## monoclinic Al₂Ge₂O₇ (C2/c, #15), temperature: 300
HSE06 results
c-axis κl at T = 300 K obtained by solving the BTE at the HSE06 level: 12.32 W/m·K

## orthorhombic YRhGa (Pnma, #62)
r²SCAN results
phonon-limited resistivity at 300 K along the most conductive direction (r2SCAN, with any spin-orbit correction): 29.11 uOhm cm

## trigonal V₂Mn₃Al (P-3m1, #164), (11-20) surface
r²SCAN results
E_vac − EF: 4.60 eV

## trigonal SrCa₂O₃ (P-3m1, #164)
Boltzmann equation in the hybrid HSE06 results
HSE06 BTE fraction of phonon thermal conductivity arising from intermode tunneling at 300 K: 3.05 %
ratio of largest to smallest principal lattice thermal conductivity at 300 K from the phonon Boltzmann equation at the HSE06 level: 1.17
HSE06-BTE phonon thermal conductivity at 300 K, minimised over all directions: 7.78 W/m·K
avg. phonon linewidth/frequency (300 K, BTE, HSE06): 2.19 %
HSE06 lattice thermal conductivity κ_lat at 300 K, averaged over x, y and z: 8.7 W/m·K

## rhombohedral In₂Ga₃ (R-3m, #166)
r²SCAN results
Fermi velocity (RMS average): 11.99 10⁵ m/s
unscreened plasma frequency along a: 8.63 eV
plasma frequency along the b axis: 8.63 eV
ωp,c: 7.53 eV

## orthorhombic indium monosulfide
r²SCAN results
TD-DFT optical penetration depth δp at λ = 30.4 nm: 34.3 nm
TD-DFT optical penetration depth δp at λ = 58.4 nm: 17.8 nm
reflectance at a wavelength of 30.4 nm from time-dependent density functional theory: 0.17 %
reflectance at a wavelength of 58.4 nm from time-dependent density functional theory: 4.2 %

## hexagonal HgTi₃N₂ (P6₃/mmc, #194)
r²SCAN results
intermediate-to-maximum principal plasma frequency ratio: 1
solar absorptivity of a planar surface: 40 %
visible light transmittance of a film 10 nm thick: 25 %
plasmonic figure of merit −ε′/ε″ at 633 nm: 0.23
spectral reflectance at 633 nm: 59 %
reflectance difference between polarizations at 633 nm: 1 points

## cubic Zr₂TcRu (Fm-3m, #225)
linear response in PBEsol results
λ: 0.18